| Compound | Symmetry | Case | Method | Theoretical minimum vertical band gap [eV] |
|---|---|---|---|---|
| gallium aluminum antimonide (GaAl₂Sb₃) | No. 156 | at 8 GPa | HSE06 hybrid DFT | 1.717 |